First-principles data

AlN, Al-site Mg paired with a missing Al atom, charge -1, spin 3/2, about Cs symmetry, nucleus: N with 3 Al at 1.84 Å, 3.23 Å from the atom with the most spin by HSE06 → ¹⁴N principal hyperfine coupling constant (smallest in magnitude) 3.88 MHz, ¹⁴N principal hyperfine coupling constant (middle by magnitude) 3.98 MHz, principal ¹⁴N hyperfine coupling constant of largest magnitude 20.3 MHz, core-polarization contribution to the ¹⁴N isotropic hyperfine coupling constant -5.69 MHz